Simulation summary

tetragonal LaC2 (space group I4/mmm), at 6 GPa; DFT-PBE; relative volume variation: -5.751 %
HfNb2N3 (space group P-3m1), at 2.5 GPa; DFT-r2SCAN; relative volume variation: -0.799 %
Au2Bi (space group P63/mmc), at 0.5 GPa; DFT-PBEsol; relative volume variation: -0.448 %
Ga3B3N4P2 (space group P3m1), P = 3 GPa; rev-vdW-DF2; relative volume variation: -5.823 %